Simulation summary

According to r2SCAN ΔSCF on r2SCAN+rVV10 geometries, a surface Ti atom (bonded to 7 Si, and to F and N of the adsorbate; 0.1 Å above the adsorbate-free surface's top heavy atom) beside reacted NF3 (split into N (on Si and Ti), F (on Si) and 2 × F (on Ti)) on bare C54-TiSi2(001) (coverage 0.64 per nm²) (remark: its lab check passed, but had no case like this; the thin slab distorts; the surface is metastable, as it has a lower form; its calibration, in a metal, may not carry over; other products may be lower) has a core-level Ti 2p3/2 binding energy (from the Fermi level, calibrated to one measured line) of 454.57 eV.